First-principles data

formula, case, method, mean radial shift ⟨Δr⟩ of the defect's first neighbours (negative if inward) [Å], maximum host-atom displacement Δr_max [Å]
spinel magnesium indium selenide, "neutral selenium-site vacancy (V_Se), 28-atom supercell", DFT (r2SCAN), -0.058, 1.365